Crystal, System, Theory, Remark, Result
thermal ALD of RuAl on Al/Ru-terminated RuAl(110) using RuH2(PF3)4 and then Al(C2H5)3, "doses: 10 Pa for 2 s then 100 Pa for 10 s, with 5 s purges", a mean-field microkinetic model on optB88-vdW//rev-vdW-DF2 (worse than guessing on published processes), "this model missed its lab check; growth from the precursor alone may be false; unlimited, CVD-like growth from an endless supply of gas, off the film's composition, with solid AlF3 favoured; the precursor alone deposits more if its residues can form a compound", net Al growth per cycle (200 °C) 0.00 atoms/nm²; net Ru growth per cycle (200 °C) 0.39 atoms/nm²
"thermal ALD Ni2Al3 on an Al-terminated Ni2Al3 (10-11) substrate, with a Ni(CH2CHCH2)Cp dose followed in turn by AlI3 and H2 doses", "doses: 10 Pa for 2 s then 100 Pa for 10 s then 100 Pa for 10 s, with 5 s purges", a mean-field microkinetic model on optB88-vdW//rev-vdW-DF2 (worse than guessing on published processes), "this model missed its lab check; growth from the precursor alone may be false; the model has no sink for the precursor's carbon, so any that stays limits growth; self-limited growth, off the film's composition, with solid C favoured", net Al growth per cycle (400 °C) 0.046 atoms/nm²; net Ni growth per cycle (400 °C) 0.49 atoms/nm²